Simulation summary

r²SCAN+rVV10 predicts that a neutral Ga atom on Si's site in SiC (4H polytype, (11-20) face, H-covered) (simulation box cross-sectional area: 1.07 nm2) (remark: its k-points omit Γ, so the gap may be too wide) has a highest occupied level of the slab (with Ga in the top atomic layer, relative to vacuum) of -5.55 eV, a lowest unoccupied level of the slab (with Ga in the top atomic layer, relative to vacuum) of -5.19 eV, a highest occupied level of the slab (with Ga in the second atomic layer, relative to vacuum) of -5.54 eV and a lowest unoccupied level of the slab (with Ga in the second atomic layer, relative to vacuum) of -5.38 eV.

r²SCAN+rVV10 gives the reaction (O)2GaMe* + H2O → (O)2Ga(OH)* + CH4 (co-reactant's ligand exchange; following O-H* + GaMe3 → O-GaMe2* + CH4 and then O-H* + O-GaMe2* → (O)2GaMe* + CH4; the grafted Ga is bonded to two O of the surface) on a-SiO2 at a surface coverage of 4.1 OH/nm² (simulation box cross-sectional area: 1.45 nm2) (remark: one patch of a glass that a learned potential made) a highest occupied level of the slab (before the step, relative to vacuum) of -7.70 eV, a lowest unoccupied level of the slab (before the step, relative to vacuum) of -1.76 eV and a change in the cell's outward dipole (at the transition state, from the surface before the step) of 0.22 e Å.

r²SCAN+rVV10 gives the etch step (*N)2(*NH)Si(NH2) + HF(g) + H2O(g) → (*N)(*NH)SiF(NH2) + *NH + H2O(g) (HF breaking the Si-N back bond (to *N), with H2O as the proton's relay) on a-Si3N4 (NH2 areal density = 4.3 nm⁻², NH areal density = 4.3 nm⁻²) (Si site with initial Si-N bond lengths of 1.71, 1.71, 1.81 and 1.85 Å, cleavage of the 1.81 Å bond, 1.16 nm² surface cell) (remark: its edge-sharing tetrahedra may be unusually reactive; one patch of a glass that a learned potential made; one site of one small amorphous model; the surface is metastable, as it has a lower form) a highest occupied level of the slab (after the step, with any gaseous product gone, relative to vacuum) of -4.67 eV, a lowest unoccupied level of the slab (after the step, with any gaseous product gone, relative to vacuum) of -0.93 eV and a change in the cell's outward dipole (after the step, with any gaseous product gone, from the surface before the step) of -0.03 e Å.

r²SCAN+rVV10 gives the etch step (*Ge)SiH2Cl + HF(g) → *GeH + SiH2ClF(g) (HF breaking the last Si-Ge back bond) on (111) surface of germanium with every outermost atom terminated by a single hydrogen atom (simulation box with 1.25 nm² in-plane area) (remark: its k-points omit Γ, so the gap may be too wide) a highest occupied level of the slab (before the step, relative to vacuum) of -4.82 eV, a lowest unoccupied level of the slab (before the step, relative to vacuum) of -3.33 eV and a highest occupied level of the slab (after the step, with any gaseous product gone, relative to vacuum) of -4.69 eV.

r²SCAN+rVV10 predicts that the etch step (*Si)2SiI2 + HI(g) → (*Si)SiI3 + *SiH (HI breaking the Si-Si back bond; once the site has reacted with 1 HI) on H/Si(100)-(2×1) with H-Si-Si-H dimers (simulation box with 1.18 nm² in-plane area) (remark: its k-points omit Γ, so the gap may be too wide) has a highest occupied level of the slab (before the step, relative to vacuum) of -5.34 eV and a lowest unoccupied level of the slab (before the step, relative to vacuum) of -3.60 eV.

r²SCAN+rVV10 predicts that the reaction F* + H* → HF(g) (recombinative desorption) at facing atoms of two dimer rows (Si-F and Ge-H) on (2×1)-reconstructed Si(001) slab with the remaining surface sites capped by H atoms (simulation box cross-sectional area: 2.36 nm2) (remark: its k-points omit Γ, so the gap may be too wide) has a highest occupied level of the slab (before the step, relative to vacuum) of -5.47 eV and a lowest unoccupied level of the slab (before the step, relative to vacuum) of -3.51 eV.

r²SCAN+rVV10 gives the reaction O-H* + O-SiCl3* → (O)2SiCl2* + HCl (later ligand exchange; following O-H* + SiCl4 → O-SiCl3* + HCl; the grafted Si is bonded to two O and one OH of the surface) on monoclinic HfO2(001) bearing 7.6 bridging OH per nm² (hydroxylated) (simulation box cross-sectional area: 1.06 nm2) a highest occupied level of the slab (before the step, relative to vacuum) of -7.37 eV, a lowest unoccupied level of the slab (before the step, relative to vacuum) of -3.39 eV, a highest occupied level of the slab (after the step, with any gaseous product gone, relative to vacuum) of -7.45 eV and a lowest unoccupied level of the slab (after the step, with any gaseous product gone, relative to vacuum) of -2.91 eV.

r²SCAN+rVV10 gives the etch step *Ga + *NH + HF(g) + NH3(g) → *Ga-F + *NH-H + NH3(g) (HF splitting its H-F bond over Ga and NH, with NH3 as the proton's relay) on GaN(10-10) surface with one NH2 on every surface Ga atom and one H on every surface N atom (simulation box with 0.99 nm² in-plane area) a highest occupied level of the slab (before the step, relative to vacuum) of -5.09 eV and a lowest unoccupied level of the slab (before the step, relative to vacuum) of -2.53 eV.

r²SCAN+rVV10 predicts that the reaction O-H* + InMe2(dmp) → O-InMe(dmp)* + CH4 (first ligand exchange; dmp = 3-dimethylaminopropyl) on a-InGaZnO4 at a surface coverage of 6.9 OH/nm² (simulation box cross-sectional area: 1.16 nm2) (remark: one patch of a glass that a learned potential made) has a highest occupied level of the slab (before the step, relative to vacuum) of -5.87 eV, a lowest unoccupied level of the slab (before the step, relative to vacuum) of -4.00 eV and a change in the cell's outward dipole (at the transition state, from the surface before the step) of 0.34 e Å.

r²SCAN+rVV10 predicts that a MoS2 monolayer with an H adatom density of 5.7 nm⁻² (periodic surface cell, 1.40 nm² in area) (remark: a rebuilt layer, which a real surface needn't reach; its electronic state is in doubt) has a highest occupied level of the slab (relative to vacuum) of -5.04 eV and a lowest unoccupied level of the slab (relative to vacuum) of -4.57 eV.

r²SCAN+rVV10 gives the etch step (*Cl)2(*O)2(*OH)3YCl → the surface without it + YCl3(g) (YCl3 leaving; once the site has reacted with 3 HCl) on bare (111)-oriented bixbyite Y2O3 surface (simulation box with 1.94 nm² in-plane area) a highest occupied level of the slab (before the step, relative to vacuum) of -6.42 eV, a lowest unoccupied level of the slab (before the step, relative to vacuum) of -3.06 eV, a highest occupied level of the slab (after the step, with any gaseous product gone, relative to vacuum) of -5.55 eV and a lowest unoccupied level of the slab (after the step, with any gaseous product gone, relative to vacuum) of -2.07 eV.

r²SCAN+rVV10 gives the etch step *In + *AsH2 + HF(g) → *In-F + AsH3(g) (HF turning AsH2 into AsH3, with its F going to In; once the site has reacted with 2 HF) on adsorbate-free In0.5Ga0.5As(110) (simulation box with 1.46 nm² in-plane area) (remark: its k-points omit Γ, so the gap may be too wide; the alloy is an ordered stand-in) a highest occupied level of the slab (before the step, relative to vacuum) of -5.48 eV, a lowest unoccupied level of the slab (before the step, relative to vacuum) of -3.79 eV, a highest occupied level of the slab (after the step, with any gaseous product gone, relative to vacuum) of -5.74 eV and a lowest unoccupied level of the slab (after the step, with any gaseous product gone, relative to vacuum) of -4.05 eV.

r²SCAN+rVV10 gives the reaction NH2* + H2O → OH* + NH3 (surface group's replacement) on amorphous Si2N2O with 1.7 NH2, 3.4 OH and 3.4 NH per nm² (simulation box cross-sectional area: 1.18 nm2) (remark: one patch of a glass that a learned potential made) a highest occupied level of the slab (before the step, relative to vacuum) of -5.59 eV, a lowest unoccupied level of the slab (before the step, relative to vacuum) of -1.15 eV, a change in the cell's outward dipole (at the transition state, from the surface before the step) of 0.15 e Å and a Hirshfeld charge of the reacting Si atom (at the transition state) of 0.52 e.

r²SCAN+rVV10 gives the reaction O-Zr(C5H5)(NMe2)2* + H2O → O-Zr(C5H5)(NMe2)(OH)* + HNMe2 (co-reactant's ligand exchange; following O-H* + ZrCp(NMe2)3 → O-Zr(C5H5)(NMe2)2* + HNMe2; the grafted Zr is bonded to two O and one OH of the surface) on hydroxylated monoclinic ZrO2(001), with 7.5 bridging OH per nm² (1.07 nm² cell) a highest occupied level of the slab (before the step, relative to vacuum) of -5.28 eV, a lowest unoccupied level of the slab (before the step, relative to vacuum) of -2.21 eV, a change in the cell's outward dipole (at the transition state, from the surface before the step) of -0.01 e Å and a Hirshfeld charge of the reacting N atom (at the transition state) of -0.25 e.

r²SCAN+rVV10 predicts that the etch step *In + *OH + HF(g) → *In-F + H2O(g) (HF turning OH into H2O; once the site has reacted with 1 HF) on bare (111)-oriented bixbyite In2O3 surface (simulation box with 1.78 nm² in-plane area) has a highest occupied level of the slab (before the step, relative to vacuum) of -6.40 eV, a lowest unoccupied level of the slab (before the step, relative to vacuum) of -5.01 eV, a highest occupied level of the slab (after the step, with any gaseous product gone, relative to vacuum) of -6.66 eV and a lowest unoccupied level of the slab (after the step, with any gaseous product gone, relative to vacuum) of -5.27 eV.

r²SCAN+rVV10 gives the etch step (*C)CH3 → *CH + CH2(g) (CH2 leaving; once the site has reacted with 2 H2) on H-terminated diamond(100)-(2×1), one H per dimer atom (simulation box with 1.01 nm² in-plane area) (remark: its k-points omit Γ, so the gap may be too wide; may include the relief of strain in an etched pit) a highest occupied level of the slab (after the step, with any gaseous product gone, relative to vacuum) of -4.56 eV and a lowest unoccupied level of the slab (after the step, with any gaseous product gone, relative to vacuum) of -0.32 eV.

r²SCAN+rVV10 gives the reaction N-H* + Ti(NMe2)4 → N-Ti(NMe2)3* + HNMe2 (first ligand exchange) on AlN(10-10), with one NH2 on each top Al and one H on each top N (0.93 nm² cell) (remark: other bonds change too) a highest occupied level of the slab (after the step, with any gaseous product gone, relative to vacuum) of -3.88 eV, a lowest unoccupied level of the slab (after the step, with any gaseous product gone, relative to vacuum) of -2.01 eV and a change in the cell's outward dipole (after the step, with any gaseous product gone, from the surface before the step) of 0.71 e Å.

r²SCAN+rVV10 predicts that a neutral O atom on C's site in SiC (4H polytype, (11-20) face, H-covered) (simulation box cross-sectional area: 1.07 nm2) (remark: includes a rearrangement of the surface; its k-points omit Γ, so the gap may be too wide; the dopant has lost some of that site's bonds) has a highest occupied level of the slab (with O in the fifth atomic layer, relative to vacuum) of -4.31 eV and a lowest unoccupied level of the slab (with O in the fifth atomic layer, relative to vacuum) of -2.03 eV.

r²SCAN+rVV10 predicts that the etch step HCl(g) → Cl (on 2 Ga) + H (on 1 O) (HCl splitting its H-Cl bond, starting over Ga and O) on bare (010) surface of β-Ga2O3 (simulation box with 1.37 nm² in-plane area) (remark: the surface is metastable, as it has a lower form) has a highest occupied level of the slab (before the step, relative to vacuum) of -6.44 eV, a lowest unoccupied level of the slab (before the step, relative to vacuum) of -4.57 eV and a change in the cell's outward dipole (with the products adsorbed, from the surface before the step) of 0.07 e Å.